formula  space group  case  method  remark  result
Li2HCl  R-3m, rhombohedral  (11-20) surface plane, 5.0 Å film  LDA  doubtful: it includes the strain energy of another functional's geometry  surface energy 0.52 J/m²
YIrZn  Cmcm, orthorhombic  -  HSEsol  -  density of states within about 0.2 eV of the Fermi level 0.399 states/eV per atom